Calculated properties

DFT-LDA run on hexagonal WC, molybdenum dopant on a tungsten site, 25% Mo substitution finished: DOS near E_F (about ±0.4 eV) = 0.178 states/eV per atom
DFT (PBEsol) run on Ta3CN2 [Amm2], Bi substituting for Ta (3-fold site), 16.7% Bi finished: DOS near E_F (about ±0.4 eV) = 0.326 states/eV per atom
r2SCAN meta-GGA run on Fe2Co3PdNi2 [Pmmm] finished: DOS near E_F (about ±0.4 eV) = 0.695 states/eV per atom, electron spin polarization in an energy window around E_F = -62.09 %, maximum local spin moment = 3.087 μB
DFT-LDA run on TiMo3Al3 [R3], zirconium dopant on a titanium site, 1/5 substitution finished: DOS near E_F (about ±0.4 eV) = 0.796 states/eV per atom
DFT (PBE) run on NbWMoSi6 [I4mm] finished: DOS near E_F (about ±0.4 eV) = 0.228 states/eV per atom
DFT (PBEsol) run on CdSnPAs [R3m], neutral Cd vacancy, 28-atom cell finished: DOS near E_F (about ±0.4 eV) = 0.288 states/eV per atom
DFT (PBEsol) run on ordered Hf0.2Zr0.8N [R-3m], boron dopant on a nitrogen site (site 3 of 3), 20% B substitution finished: DOS near E_F (about ±0.4 eV) = 0.344 states/eV per atom
DFT (PBE) run on Ti2Zn5Rh [I4/mmm] finished: DOS near E_F (about ±0.4 eV) = 0.800 states/eV per atom
DFT (PBEsol) run on HfTiWVO8 [Pm] finished: DOS near E_F (about ±0.4 eV) = 0.332 states/eV per atom, electron spin polarization in an energy window around E_F = 20.19 %, maximum local spin moment = 1.419 μB
DFT (PBEsol) run on BaMn2As2 [I4/mmm], neutral vacant barium site, 25 atoms per supercell finished: DOS near E_F (about ±0.4 eV) = 0.460 states/eV per atom, total magnetic moment per cell = 0.000 μB, maximum local spin moment = 2.998 μB
AM05 run on Hf4N3 [I4/mmm], neutral vacant nitrogen site (site 2 of 2), 35 atoms per supercell finished: DOS near E_F (about ±0.4 eV) = 0.488 states/eV per atom
r2SCAN meta-GGA run on LaBi2 [Cmce], Zr substituting for La, 1 in 8 finished: DOS near E_F (about ±0.4 eV) = 0.348 states/eV per atom
r2SCAN meta-GGA run on Al [Fm-3m] finished: DOS near E_F (about ±0.4 eV) = 0.376 states/eV per atom
DFT-LDA run on hexagonal close-packed Ti finished: DOS near E_F (about ±0.4 eV) = 1.392 states/eV per atom
DFT (PBEsol) run on ZrTaAlC [P-3m1], lead dopant on an aluminum site, 25% Pb substitution finished: DOS near E_F (about ±0.4 eV) = 0.396 states/eV per atom
DFT (PBEsol) run on TiNbCN [P-1], neutral nitrogen-on-carbon antisite, 32 atoms per supercell finished: DOS near E_F (about ±0.4 eV) = 0.352 states/eV per atom
DFT (PBEsol) run on NaSn2 [C2/m], In substituting for Sn (site 2 of 5), 1 in 16 finished: DOS near E_F (about ±0.4 eV) = 0.212 states/eV per atom
DFT-LDA run on ordered Zr0.5Ti0.5Cu [Cm] finished: DOS near E_F (about ±0.4 eV) = 1.072 states/eV per atom
DFT (PBEsol) run on ordered Ta0.75Nb0.25 [Fm-3m], titanium dopant on a tantalum site (next to 4 Nb and 4 Ta), 1/24 substitution finished: DOS near E_F (about ±0.4 eV) = 1.329 states/eV per atom
DFT (PBEsol) run on LiNiAl2 [Fm-3m], neutral vacant nickel site, 32 atoms per supercell finished: DOS near E_F (about ±0.4 eV) = 0.252 states/eV per atom
DFT (PBEsol) run on rutile-type IrO2, iron dopant on an iridium site, 1/8 substitution finished: DOS near E_F (about ±0.4 eV) = 0.492 states/eV per atom, electron spin polarization in an energy window around E_F = -3.46 %, total magnetic moment per cell = 1.014 μB, maximum local spin moment = 0.971 μB
DFT (PBEsol) run on FeSb2 [I4/mcm] finished: DOS near E_F (about ±0.4 eV) = 0.844 states/eV per atom, maximum local spin moment = 1.446 μB
DFT (PBEsol) run on Mo5As4 [I4/m] finished: DOS near E_F (about ±0.4 eV) = 0.490 states/eV per atom
r2SCAN meta-GGA run on Zr2CN [Pm], Cl substituting for C (site 2 of 4), 12.5% Cl finished: DOS near E_F (about ±0.4 eV) = 0.321 states/eV per atom
DFT (PBEsol) run on Au2CuSn3 [R-3c], In substituting for Au, 12.5% In finished: DOS near E_F (about ±0.4 eV) = 0.363 states/eV per atom
GFN1-xTB (tight binding) run on Ge6SiC [P3m1], Ga substituting for Si, 1 in 4 finished: DOS near E_F (about ±0.4 eV) = 0.194 states/eV per atom
DFT (PBEsol) run on HfTaN2 [P-6m2] finished: DOS near E_F (about ±0.4 eV) = 0.332 states/eV per atom
PBE+D3(BJ) run on NbSn2S4Se2 [P3m1], neutral tin self-interstitial, 36 atoms per supercell finished: DOS near E_F (about ±0.4 eV) = 0.364 states/eV per atom
r2SCAN meta-GGA run on TaMoCo6 [P-6m2] finished: DOS near E_F (about ±0.4 eV) = 0.842 states/eV per atom
DFT (PBEsol) run on HfZrNbN3 [I4mm], neutral Nb vacancy, 30-atom cell (remark: doubtful) finished: DOS near E_F (about ±0.4 eV) = 0.263 states/eV per atom
DFT (PBEsol) run on Co3NiSiGe [Pm] finished: DOS near E_F (about ±0.4 eV) = 0.916 states/eV per atom, electron spin polarization in an energy window around E_F = -17.14 %, maximum local spin moment = 0.515 μB, enthalpy of mixing ΔH_mix from the Pm end members Co3NiGe2 and Co3NiSi2 = 6.966 meV/atom
rev-vdW-DF2 run on WCrAl10 [P312], gallium dopant on an aluminum site (site 2 of 5), 1/30 substitution finished: DOS near E_F (about ±0.4 eV) = 0.256 states/eV per atom